DFT results

| crystal | symmetry | system | method | surface energy [J/m²] |
|---|---|---|---|---|
| Ti₃GaAl₂(001) surface | P2/m, no. 10 | 6.9 Å film | MACE-MPA-0 (machine-learned potential) | 1.6 |